Calculated properties

Calculations on the (11-20) facet of WC-type MoP (6.5 Å film) with GGA-PBE yield a mean nearest-neighbour (NN) spacing of 2.412 Å, a film thickness t from the outermost nuclear positions of 5.117 Å and a shortest interatomic distance of 2.377 Å.
With GGA-PBE, we obtain for the (11-20) facet of In2Bi (P63/mmc, no. 194) (10.8 Å film) (remark: doubtful: it includes the strain energy of another functional's geometry) a surface energy σ of 0.3 J m-2.
Calculations on Sb substituting for Ge in CaSiGe (R3m) (12.5% Sb) with r²SCAN yield an average DOS within approximately ±0.4 eV of the Fermi level of 0.288 states/eV per atom.
Calculations on HfZr2TiN4 (R3m, no. 160) with MACE-MPA-0 (machine-learned potential) yield a modulus of rigidity (Hill average) of 132.9 GPa, a Young's modulus (Voigt–Reuss–Hill average) of 340.4 GPa, an elastic stiffness constant C11 of 433.0 GPa, an elastic stiffness constant C12 of 163.3 GPa, an elastic stiffness constant C13 of 181.5 GPa and an elastic stiffness constant C33 of 408.7 GPa.